DFT results

cubic In₂O₃, V(O), charge +1, spin 1/2, about C1 symmetry, nucleus: In with 5 O at 2.10 to 2.18 Å, 4.12 Å from the atom with the most spin by r2SCAN on HSE06 geometries (remark: probably depends on the cell's size; the isotropic part lacks core polarization) => ¹¹⁵In isotropic hyperfine constant 393 MHz, anisotropic ¹¹⁵In hyperfine interaction constant b (A∥ = a + 2b) 7.26 MHz
InGaZnO4 in P2/m, Ir on Ga's site, Ga and Zn ordered in rows, charge +1, spin 1/2, about Cs symmetry, nucleus: In with 6 O at 2.16 to 2.23 Å, 5.0 Å from the atom with the most spin, mean of 2 alike by r2SCAN on HSE06 geometries (remark: the isotropic part lacks core polarization) => ¹¹⁵In isotropic hyperfine constant 4.87 MHz, anisotropic ¹¹⁵In hyperfine interaction constant b (A∥ = a + 2b) 0.20 MHz